Simulation summary

We ran r2SCAN + spin-orbit coupling on tetragonal Ti5VFe4 (space group P4/mmm) and found that its MAE density is 0.028 MJ/m³ and its E_MAE is 0.023 meV per magnetic atom.
When ScCoNi2Ga4 (space group R-3m) is calculated with r2SCAN + spin-orbit coupling, the MAE density is -0.019 MJ/m³ and the E_MAE is -0.013 meV per magnetic atom.
When Ca2Cr3O8 (space group P-1) is calculated with r2SCAN + spin-orbit coupling, the MAE density is 0.37 MJ/m³, the E_MAE is 0.12 meV per magnetic atom, the μ₀H_K is 2.0 T, the magnetic hardness parameter κ is 1.48 and the theoretical (BH)_max is 42 kJ/m³.
We ran r2SCAN + spin-orbit coupling on monoclinic MoCoNi4 (space group C2/m) and found that its MAE density is 0.88 MJ/m³, its E_MAE is 0.37 meV per magnetic atom, its μ₀H_K is 3.9 T, its magnetic hardness parameter κ is 1.87 and its theoretical (BH)_max is 63 kJ/m³.
When orthorhombic FeSn (space group Pmma) is calculated with r2SCAN + spin-orbit coupling, the MAE density is 0.58 MJ/m³, the E_MAE is 0.13 meV per magnetic atom, the μ₀H_K is 1.8 T, the magnetic hardness parameter κ is 1.06 and the theoretical (BH)_max is 128 kJ/m³.
When La2Co3As4 (space group P-4m2) is calculated with r2SCAN + spin-orbit coupling, the MAE density is -0.018 MJ/m³ and the E_MAE is -0.0063 meV per magnetic atom.
When orthorhombic LaMg2Co (space group Cmcm) is calculated with r2SCAN + spin-orbit coupling, the MAE density is 0.051 MJ/m³ and the E_MAE is 0.029 meV per magnetic atom.
When rhombohedral CoHf3S6 (space group R-3) is calculated with r2SCAN + spin-orbit coupling, the MAE density is 0.25 MJ/m³ and the E_MAE is 0.30 meV per magnetic atom.
We ran r2SCAN + spin-orbit coupling on MnPd5Sb (space group P4/mmm) and found that its MAE density is -0.097 MJ/m³ and its E_MAE is -0.071 meV per magnetic atom.
When tetragonal LiCrH4 (space group I4_1/amd) is calculated with r2SCAN + spin-orbit coupling, the MAE density is -0.032 MJ/m³ and the E_MAE is -0.0081 meV per magnetic atom.
We ran r2SCAN + spin-orbit coupling on orthorhombic Fe2Ni3 (space group Fdd2) and found that its MAE density is 0.18 MJ/m³, its E_MAE is 0.013 meV per magnetic atom, its μ₀H_K is 0.26 T, its magnetic hardness parameter κ is 0.28 and its theoretical (BH)_max is 304 kJ/m³.
When V4Mn5Zn (space group P4/mmm) is calculated with r2SCAN + spin-orbit coupling, the MAE density is -0.18 MJ/m³ and the E_MAE is -0.017 meV per magnetic atom.
We ran r2SCAN + spin-orbit coupling on orthorhombic Fe2CoRhP2 (space group Pmc2_1) and found that its MAE density is 0.26 MJ/m³, its E_MAE is 0.055 meV per magnetic atom, its μ₀H_K is 0.98 T, its magnetic hardness parameter κ is 0.87 and its theoretical (BH)_max is 85 kJ/m³.
When Sc2Ni3Rh3 (space group Pmmm) is calculated with r2SCAN + spin-orbit coupling, the MAE density is 0.25 MJ/m³, the E_MAE is 0.034 meV per magnetic atom, the μ₀H_K is 2.4 T, the magnetic hardness parameter κ is 2.10 and the theoretical (BH)_max is 14 kJ/m³.
We ran r2SCAN + spin-orbit coupling on trigonal NbCrGaC (space group P-3m1) and found that its MAE density is -0.19 MJ/m³ and its E_MAE is -0.063 meV per magnetic atom.
When orthorhombic BaLaMnSe3 (space group Cmcm) is calculated with r2SCAN + spin-orbit coupling, the MAE density is 0.023 MJ/m³, the E_MAE is 0.024 meV per magnetic atom, the μ₀H_K is 0.21 T, the magnetic hardness parameter κ is 0.61 and the theoretical (BH)_max is 15 kJ/m³.
We ran r2SCAN + spin-orbit coupling on CuNiSe2 (space group Pc) and found that its MAE density is 0.038 MJ/m³ and its E_MAE is 0.016 meV per magnetic atom.
We ran r2SCAN + spin-orbit coupling on monoclinic FePt3Cu (space group C2/c) and found that its MAE density is 0.36 MJ/m³ and its μ₀H_K is 1.3 T.
When orthorhombic Mn2Ru3Al (space group Cmmm) is calculated with r2SCAN + spin-orbit coupling, the MAE density is 0.50 MJ/m³ and the E_MAE is 0.12 meV per magnetic atom.
We ran r2SCAN + spin-orbit coupling on tetragonal EuMg3SiN4 (space group I4_1/a) and found that its MAE density is -1.23 MJ/m³ and its E_MAE is -0.86 meV per magnetic atom.
We ran r2SCAN + spin-orbit coupling on orthorhombic V2FePt3 (space group Cmmm) and found that its MAE density is 0.92 MJ/m³ and its E_MAE is 0.16 meV per magnetic atom.
When TiV3 (space group Cmcm) is calculated with r2SCAN + spin-orbit coupling, the MAE density is 0.0004 MJ/m³ and the E_MAE is 0.00 meV per magnetic atom.
When NbVPd2 (space group P4/mmm) is calculated with r2SCAN + spin-orbit coupling, the MAE density is 0.24 MJ/m³ and the E_MAE is 0.092 meV per magnetic atom.
We ran r2SCAN + spin-orbit coupling on hexagonal MnTa3S6 (space group P6_322) and found that its MAE density is -0.39 MJ/m³ and its E_MAE is -0.45 meV per magnetic atom.
We ran r2SCAN + spin-orbit coupling on ZrCrAl6 (space group P4/mmm) and found that its MAE density is -0.025 MJ/m³ and its E_MAE is -0.020 meV per magnetic atom.
When orthorhombic MgFeCo (space group Imma) is calculated with r2SCAN + spin-orbit coupling, the MAE density is 0.40 MJ/m³, the E_MAE is 0.052 meV per magnetic atom, the μ₀H_K is 0.87 T, the magnetic hardness parameter κ is 0.61 and the theoretical (BH)_max is 269 kJ/m³.
When orthorhombic VC10N2H8F3 (space group I222) is calculated with r2SCAN + spin-orbit coupling, the MAE density is 0.042 MJ/m³ and the E_MAE is 0.060 meV per magnetic atom.
When orthorhombic CrRu6Ga5 (space group Cmmm) is calculated with r2SCAN + spin-orbit coupling, the MAE density is 0.22 MJ/m³ and the E_MAE is 0.22 meV per magnetic atom.
We ran r2SCAN + spin-orbit coupling on Fe3Ni12Ga (space group P4/mmm) and found that its MAE density is -0.12 MJ/m³ and its E_MAE is -0.0090 meV per magnetic atom.
When monoclinic CoRuIr3 (space group C2/m) is calculated with r2SCAN + spin-orbit coupling, the MAE density is 0.29 MJ/m³, the E_MAE is 0.12 meV per magnetic atom, the μ₀H_K is 1.8 T, the magnetic hardness parameter κ is 1.47 and the theoretical (BH)_max is 34 kJ/m³.
When tetragonal Ti3Mn4Ga (space group P4/mmm) is calculated with r2SCAN + spin-orbit coupling, the MAE density is -0.49 MJ/m³ and the E_MAE is -0.089 meV per magnetic atom.
We ran r2SCAN + spin-orbit coupling on tetragonal Co2PdPt9 (space group P4/mmm) and found that its MAE density is 0.75 MJ/m³, its E_MAE is 0.41 meV per magnetic atom, its μ₀H_K is 4.2 T, its magnetic hardness parameter κ is 2.15 and its theoretical (BH)_max is 41 kJ/m³.